Task: estimate the PET-MAD-S 1.6 (machine-learned potential) result for monoclinic ordered Ba0.25Sr0.25Ca0.5ZnGe (C2/m).
Answer: formation energy per atom -0.63 eV/atom

Task: estimate the RPA@PBEsol result for TiCoCu (P4/nmm) (remark: doubtful: it includes the strain energy of another functional's geometry).
Answer: formation energy per atom -0.15 eV/atom

Q: What does PBEsol give for monoclinic ordered PbSnS0.5Te1.25Se0.25 (P2/m)?
A: The formation energy per atom is -0.38 eV/atom.

Q: What does SCAN give for tetragonal NbPt (P4/nmm)?
A: The formation energy per atom is -0.69 eV/atom.

Q: What does HSE06 give for rhombohedral AsSb2Se4 (R-3m) (remark: doubtful: it includes the strain energy of another functional's geometry)?
A: The formation energy per atom is -0.06 eV/atom.

Q: What does MACE-MPA-0 (machine-learned potential) give for tetragonal InB3P4 (P-4m2)?
A: The formation energy per atom is -0.16 eV/atom.

Q: What does HSE06 give for La4AgZn2Al (C2) (remark: doubtful: it includes the strain energy of another functional's geometry)?
A: The formation energy per atom is -0.33 eV/atom.

Task: estimate the r2SCAN result for orthorhombic Au2CdGeS4 (Pmn2_1).
Answer: formation energy per atom -0.31 eV/atom

Task: estimate the optB88-vdW result for tetragonal ordered PdCoSi0.75Ge0.25 (I4mm) (remark: doubtful: it includes the strain energy of another functional's geometry).
Answer: formation energy per atom -0.41 eV/atom

Q: What does r2SCAN give for tetragonal ZrNi4Au4 (I4/mmm)?
A: The formation energy per atom is -0.09 eV/atom.

Task: estimate the PET-MAD-S 1.6 (machine-learned potential) result for monoclinic Au2CdSiS3Te (Cm).
Answer: formation energy per atom -0.35 eV/atom

Q: What does SOGGA give for Sc2Mn3Fe (P63/mmc)?
A: The formation energy per atom is -0.18 eV/atom.